Computed values

Task: estimate the HSE06 on r2SCAN geometries result for an H atom (neighbours Zn at 1.81 Å (which has 4 O), In at 2.05 Å (5 O); nearest O at 2.29 and 2.46 Å) with the most spin in its sphere at interstitial H (charge 0; as H on metal; nearest metals Zn at 1.8 Å, In at 2.0 Å, Zn at 2.8 Å, Zn at 2.9 Å and Zn at 3.0 Å) in amorphous oxide of In and Zn in the atomic ratio 1:5 (remark: a learned potential made the glass; the structure isn't a minimum in HSE06; this form is never the stable one in HSE06).
Answer: ¹H a_iso 949 MHz, smallest-magnitude eigenvalue of the ¹H hyperfine matrix 945 MHz, intermediate-magnitude principal value of the ¹H hyperfine tensor 948 MHz and strongest principal hyperfine coupling to the hydrogen-1 nucleus 955 MHz